Calculated properties

* ordered GaTe0.5Se0.5 [P3m1, #156], two-dimensional (2D) nanosheet, 1 ML: HSE06@PBE (remark: doubtful) E_vac − E_CBM 3.50 eV
* rutile magnesium difluoride, (100)-oriented surface, thickness t = 4.7 Å: DFT-PBE E_vac − E_CBM 3.07 eV
* tetragonal silver gallium disulfide, (110)-oriented surface, thickness t = 6.1 Å: DFT-PBEsol E_vac − E_CBM 4.17 eV
* ordered GaP0.8As0.2 [Cm, #8], (010)-oriented surface, thickness t = 7.9 Å: rev-vdW-DF2 E_vac − E_CBM 4.11 eV